First-principles data

Within r2SCAN, CuCaGeH in P4/nmm is found to have an energy of formation of -0.43 eV per atom.
Within PBEsol+SOC, RaMgAsH in P3m1 (remark: doubtful: it includes the strain energy of another functional's geometry) is found to have an energy of formation of -0.75 eV per atom.
LaLu3Se4F4 in Imm2 was studied in rev-vdW-DF2 (remark: doubtful: it includes the strain energy of another functional's geometry), where its energy of formation equals -2.83 eV per atom.
Pt₂K₄S₂TeSe in Cm was studied in PBEsol, where its energy of formation equals -0.88 eV per atom.
Cd₂OTe in I4̄2d was studied in r2SCAN, where its energy of formation equals -0.79 eV per atom.
Ag3AuInSn in P3m1 was studied in HSE06, where its energy of formation equals 0.01 eV per atom.
Within rMS-RPBEl, Al₃Sc₂La in P4/mmm is found to have an energy of formation of -0.40 eV per atom.
Within rSCAN, AgPt₅P in P4/mmm (remark: doubtful: it includes the strain energy of another functional's geometry) is found to have an energy of formation of -0.22 eV per atom.
Within HSE06, InAu₂Ca in Fm3̄m (remark: doubtful: it includes the strain energy of another functional's geometry) is found to have an energy of formation of -0.58 eV per atom.
Within HSE06, Mn₄TiSc in F4̄3m (remark: doubtful: it includes the strain energy of another functional's geometry) is found to have an energy of formation of 0.81 eV per atom.
IrLiRb₂I₅Br in Cm was studied in PET-OMAD-S (machine-learned potential), where its energy of formation equals -1.05 eV per atom.
Hg₃Cd₄S₆Se in R3m was studied in r2SCAN+SOC (remark: doubtful: it includes the strain energy of another functional's geometry), where its energy of formation equals -0.58 eV per atom.
Within MS2, ordered Si₀.₇₅Ge₀.₂₅O₂ in R3̄ is found to have an energy of formation of -2.24 eV per atom.
Within PBEsol, barium molybdate(VI) (BaMoO₄) in Cmcm is found to have an energy of formation of -2.56 eV per atom. In the lab, BaMoO4 (I41/a) shows a formation enthalpy of -372.4 kcal/mol (298 K).
Ni₂Co₂AgNb in Imm2 was studied in LDA (remark: doubtful), where its energy of formation equals -0.13 eV per atom.
Sr₂KAsO in P4/mmm was studied in SevenNet-l3i5+D3(BJ) (machine-learned potential), where its energy of formation equals -1.56 eV per atom.
Tl₂Au₄SbBi in Fmmm was studied in PET-MAD-S 1.6 (machine-learned potential), where its energy of formation equals 0.02 eV per atom.
gallium orthoniobate (GaNbO₄) in F4̄3m was studied in MS-B86bl, where its energy of formation equals -2.25 eV per atom.
PtNi3Al4 in Cmmm was studied in r2SCAN, where its energy of formation equals -0.76 eV per atom.
ordered Ba₀.₅Ca₀.₅S in R3̄m was studied in r2SCAN, where its energy of formation equals -2.40 eV per atom.
SnPbZnMgTe₄ in P2/m was studied in LDA (remark: doubtful: it includes the strain energy of another functional's geometry), where its energy of formation equals -0.35 eV per atom.
Within LDA, BiPb₂SbSe₅ in Cm (remark: doubtful: it includes the strain energy of another functional's geometry) is found to have an energy of formation of -0.32 eV per atom.
AlB2-type zirconium boride was studied in r2SCAN+rVV10, where its energy of formation equals -1.09 eV per atom. In the lab, ZrB2 (P6/mmm) shows a formation enthalpy of -322.6 kJ/mol (single crystal, 298.15 K, recommended value).
Within r2SCAN, Sn₂Zn₂SSe₂Te in Pmm2 is found to have an energy of formation of -0.35 eV per atom.